Crystal; Space group; Method; Result
Cr6AlSn; R-3; r²SCAN; "3d-projected electron count per Cr site in the occupied bands 5.0; occupied Cr 3d band center relative to the Fermi level -2.36 eV; 3p-projected electron count per Al site in the occupied bands 2.7; occupied Al 3p band center relative to the Fermi level -3.07 eV; 5s-projected electron count per Sn site in the occupied bands 1.3; occupied Sn 5s band center relative to the Fermi level -8.78 eV"
K5Tl(CO3)Se3; P-1; r²SCAN; "electron density-of-states effective mass 0.71 m0; effective density of states at the conduction band edge at 300 K 1.5e+19 cm^-3; gap to the next-higher conduction band 0.36 eV; hole effective mass 4.0 m0; density of states effective mass of holes 4.9 m0; 300 K effective density of valence-band states N_V 2.7e+20 cm^-3"
C7H7N5S; C2/c; r²SCAN+rVV10; splitting of the top two valence bands 0.00 eV
Mn2GeSe4; I-4; HSE06; calculated band-gap energy 2.10 eV
Ca5(PO4)3; P63/m; r²SCAN; "reflectance at a wavelength of 450 nm 16 %; reflectance at a wavelength of 550 nm 9 %; reflectance at a wavelength of 633 nm 7 %; reflectance at a wavelength of 650 nm 7 %"
MnNiCuGa; F-43m; r²SCAN; "3d-projected electron count per Mn site in the occupied bands 5.7; occupied Mn 3d band center relative to the Fermi level -3.10 eV; 3d-projected electron count per Ni site in the occupied bands 8.9; occupied Ni 3d band center relative to the Fermi level -1.86 eV; 3d-projected electron count per Cu site in the occupied bands 9.7; occupied Cu 3d band center relative to the Fermi level -3.23 eV"
Li2MnGeBr6; R3; r²SCAN+U+rVV10; "average net Bader charge per Li atom 0.91 e; average net Bader charge per Mn atom 1.36 e; average net Bader charge per Ge atom 1.03 e; average net Bader charge per Br atom -0.70 e"
ordered NiGa0.5Al0.5; P4/mmm; r²SCAN; K_0 178 GPa
FePd3Pt2; Cmmm; r²SCAN; density of electronic states at ε_F 0.71 per eV per atom
Sr2SiS4; P21/m; r²SCAN; "average net Bader charge per Sr atom 1.58 e; average net Bader charge per Si atom 2.71 e; average net Bader charge per S atom -1.47 e"
ScPd2Cu3; C2/c; r²SCAN; "interband imaginary permittivity ε″ at 0.5 eV 85; interband imaginary permittivity ε″ at 0.75 eV 51; interband imaginary permittivity ε″ at 1 eV 32; interband imaginary permittivity ε″ at 1.25 eV 25; interband imaginary permittivity ε″ at 1.5 eV 19; interband imaginary permittivity ε″ at 2 eV 16"
Cu2NiGe; I4/mmm; r²SCAN; "absorption cross section per particle volume (C_abs/V) for a small sphere immersed in water, 400 to 700 nm 22 μm²/μm³; absorption cross section per particle volume (C_abs/V) for a small sphere immersed in water, 700 to 1350 nm 3.9 μm²/μm³"